DFT results

| Formula | Case | Method | Remark | Result |
|---|---|---|---|---|
| undercoordinated C atom with three Si neighbours near the interface of 4H-SiC/SiO$_{2}$ on the polar faces of the 4H-SiC | 0.8 Å into the 4H-SiC from interface 2, the C face, (000-1), of 4H-SiC against SiO2, total charge 0, reaction: C-H + H′2 → C-H′ + HH′ | r²SCAN+rVV10 + transition-state theory with a kT/h prefactor | one path at one site in one model; the same calculation in HSE06 missed its lab check | lg(k$_{f}$/s⁻¹), ZPE-corrected, at 125 °C -30.8; lg(k$_{f}$/s⁻¹), ZPE-corrected, at 400 °C -12.7; base-10 logarithm of the reverse rate constant (s⁻¹) including zero-point energy at 125 °C -29.9; base-10 logarithm of the reverse rate constant (s⁻¹) including zero-point energy at 400 °C -12.2 |
| InGaZnO$_{4}$ (amorphous, low density, 5.53 g/cm³) | O atom (neighbours Ga at 1.88 Å (which has 4 O), In at 2.12 Å (5 O), In at 2.18 Å (5 O); 2.89 Å from the defect) at an O vacancy (charge +2; the missing O was bonded to 3 In; nearest metals In at 2.3 Å, In at 2.4 Å, In at 3.0 Å, Ga at 3.5 Å and In at 3.6 Å) | r²SCAN with a full core hole | such values missed their lab check; a learned potential made the glass; includes a lasting rearrangement of the glass | O K-edge XAS onset shift vs. the same atom in the defect-free structure -0.33 eV; O K-edge NEXAFS centroid shift referenced to the same atom without the defect -0.04 eV |
| B substituting for Si at the (113) twin boundary in C54 TiSi2 | one solute atom per 0.72 nm², with a the shortest axis and c the longest | PBEsol | not checked against measurements; the solute relaxes over 1 Å off that site | energy of the solute at its most stable segregation site minus that on a substitutional site in bulk TiSi$_{2}$ -1.66 eV |
| α-cristobalite SiO$_{2}$(101) with 4.9 single Si-OH groups per nm² | reaction O-H* + SiMe3(OMe) + H2O → O-SiMe3* + MeOH + H2O (first ligand exchange), in-plane supercell area 1.63 nm² | HSE06-D3(BJ)//r²SCAN+rVV10 | r2SCAN+rVV10 missed its lab check on barriers | energy barrier measured from the adsorbed state 1.54 eV; energy of the transition state above the separated reactants -0.07 eV; energy barrier of the reverse surface reaction, from adsorbed products 1.52 eV |
| GaN(10-10), with one F on each top Ga and one H on each top N | band of the antisymmetric Ga-N stretch of NH bonded to three Ga (mixed with the skeletal bend at NH bonded to three Ga; skeletal bend at Ga bonded to F and three N; 11 modes per cell), 1.0 nm² per periodic cell | r²SCAN+rVV10 | not checked against measurements; less sure, as it couples to atoms that were held | out-of-plane IR intensity per cell 0.8 km/mol |
| HBr/In$_{2}$O$_{3}$(111) (bixbyite phase, coverage 6.8 nm⁻², clean starting surface) | 1.78 nm² slab cell | r²SCAN+rVV10 | a rebuilt layer, which a real surface needn't reach | mean net atomic charge (Bader) of added H with 1 O neighbours 0.61 e; average H–O bond length of added H bonded to 1 O 0.981 Å |
| Ir in place of one Si atom in the top plane of the Ni/Si-terminated NiSi(111) surface | axes b < a < c, Ir relaxes off the site | r²SCAN+rVV10 on rescaled rev-vdW-DF2 geometries | the same calculation in rev-vdW-DF2 missed its lab check on pure metals; a host atom moved far off its site | E$_{sub}$ (Ir replacing Si, solid Ir and Si as references) 1.19 eV; segregation energy relative to the equivalent site 4.9 Å below the surface (negative if this site is favored) -0.97 eV |
| the aqueous cleavage of the Ga-P bond of Ga(OH)2(H2O)-PH2 (a cluster model of GaP) by acid hydrolysis with H3O⁺ | no further explicit waters, etchant at 1 mol/L, hydrolysis | PBE0-D3(BJ)/SMD//B3LYP-D4 | this method missed its lab check; the metal has fewer neighbors than in many solids, so may react far more easily than its film; the metal may hold too few waters; with so few waters the separated reactants lie too high, so the etchant seems too reactive; ωB97M-V's barriers on metals are below measured ones | activation free energy at 25 °C (largest rise from the reactants or any earlier minimum) 70.9 kJ mol⁻¹; log10(k$_{Eyring}$/s⁻¹) per bond at 25 °C with 1 mol/L etchant 0.4 |